{"formula": "CsLi2TlSiO4", "sg": "Ima2", "xc": "r2SCAN+rVV10", "mean surface energy of the equilibrium shape [J/m²]": 0.36, "share of the equilibrium shape on its main form of face [%]": 34, "flatness of the equilibrium shape": 1, "formation energy of a 5 nm particle [eV per atom]": -2.153}
{"formula": "Cs2RbBi2Ta3O12", "sg": "C2/m", "xc": "r2SCAN+rVV10", "mean surface energy of the equilibrium shape [J/m²]": 0.22, "share of the equilibrium shape on its main form of face [%]": 72, "flatness of the equilibrium shape": 5.51, "elongation of the equilibrium shape": 1.06, "sphericity of the equilibrium shape": 0.57, "formation energy of a 5 nm particle [eV per atom]": -2.382}
{"formula": "beta-strontium monouranate", "xc": "r2SCAN", "mean surface energy of the equilibrium shape [J/m²]": 0.85, "share of the equilibrium shape on its main form of face [%]": 52, "flatness of the equilibrium shape": 1.15, "elongation of the equilibrium shape": 1.09, "sphericity of the equilibrium shape": 0.89, "formation energy of a 5 nm particle [eV per atom]": -3.324}
{"formula": "Ti2V5W2Cd5", "sg": "P4/mmm", "xc": "r2SCAN", "mean surface energy of the equilibrium shape [J/m²]": 1.09, "share of the equilibrium shape on its main form of face [%]": 56, "flatness of the equilibrium shape": 2.49, "elongation of the equilibrium shape": 1, "sphericity of the equilibrium shape": 0.78, "formation energy of a 5 nm particle [eV per atom]": 0.166}
{"formula": "ZrTiNb2N5", "sg": "Cm", "xc": "r2SCAN", "mean surface energy of the equilibrium shape [J/m²]": 1.31, "flatness of the equilibrium shape": 1.05, "elongation of the equilibrium shape": 1.07, "sphericity of the equilibrium shape": 0.83, "formation energy of a 5 nm particle [eV per atom]": -1.334}
{"formula": "NdRuSi", "sg": "P4/nmm", "case": "face: (0 0 1)", "xc": "r2SCAN+rVV10", "mean surface energy of the equilibrium shape [J/m²]": 1.28, "share of the equilibrium shape on its main form of face [%]": 47, "flatness of the equilibrium shape": 2.31, "elongation of the equilibrium shape": 1, "sphericity of the equilibrium shape": 0.83, "formation energy of a 5 nm particle [eV per atom]": -0.593}
{"formula": "BaIr4Al4", "sg": "P4/nmm", "xc": "r2SCAN+rVV10", "mean surface energy of the equilibrium shape [J/m²]": 0.72, "share of the equilibrium shape on its main form of face [%]": 75, "flatness of the equilibrium shape": 5.85, "elongation of the equilibrium shape": 1, "sphericity of the equilibrium shape": 0.57, "formation energy of a 5 nm particle [eV per atom]": -0.708}
{"formula": "Cs2Hf8NiBe7HgTe8", "sg": "P1", "xc": "r2SCAN+rVV10", "mean surface energy of the equilibrium shape [J/m²]": 0.64, "share of the equilibrium shape on its main form of face [%]": 54, "flatness of the equilibrium shape": 3.06, "elongation of the equilibrium shape": 1.02, "sphericity of the equilibrium shape": 0.76, "formation energy of a 5 nm particle [eV per atom]": -0.558}